r2SCAN predicts that the (0001) surface of InSn2ON3 (R-3m) has a surface energy γ of 1.61 J/m².

r2SCAN predicts that the (110) facet of strontium indium oxide (Sr7In3O2) (Cmmm, orthorhombic) has a surface energy γ of 0.65 J/m².

r2SCAN gives the (010) facet of Sn7In15Mg9BiN32 (Cm, monoclinic) a surface energy γ of 1.73 J/m².

r2SCAN gives the (001) facet of Ta2N3Cl (Fmmm, orthorhombic) a surface energy γ of 0.24 J/m².

r2SCAN+rVV10 predicts that the (100) surface of rock-salt ThC (Fm-3m) has a surface energy γ of 1.11 J/m².

r2SCAN predicts that the (103) surface of MgPd2 (I4/mmm) has a surface energy γ of 1.31 J/m².

r2SCAN gives the (131) facet of hafnium phosphide (Hf3P) (Cmcm, orthorhombic) a surface energy γ of 2.05 J/m².

r2SCAN gives the (100) facet of strontium scandium oxide (Sr3Sc2O6) (I4/mmm, tetragonal) a surface energy γ of 0.91 J/m².

r2SCAN gives the (31-1) facet of Ta-Nb-W compound TaNb6W3 (P2_1/m, monoclinic) a surface energy γ of 2.62 J/m².

r2SCAN predicts that the (001) facet of zirconium monotelluride (I4_1md, tetragonal) has a surface energy γ of 1.24 J/m².

r2SCAN predicts that the (211) facet of Mn-Fe-Co-Pt compound MnFeCoPt (F-43m, cubic) has a surface energy γ of 2.23 J/m².

r2SCAN+rVV10 gives the (100) facet of rock-salt cadmium monoxide a surface energy γ of 0.98 J/m². When CdO (Fm-3m) is measured, the mean surface energy is 0.5 J/m² (rough surface enthalpy from heat of dissolution of powder, heat of solution calorimetry).

r2SCAN gives the (111) facet of perovskite strontium tantalum oxynitride (remark: may be polar) a surface energy γ of 1.84 J/m².

r2SCAN gives the (331) facet of gallium monoarsenide (remark: may be polar) a surface energy γ of 0.98 J/m². Measurements on GaAs (zinc-blende, F-43m) find a surface energy of 0.86 J/m² ((110) face).

r2SCAN predicts that the (111) facet of scandium thallium oxide (Sc6Tl2O) (Fm-3m, cubic) has a surface energy γ of 1.06 J/m².

r2SCAN gives the (10-1) facet of technetium nitride (Tc4N) (C2/m, monoclinic) a surface energy γ of 2.37 J/m².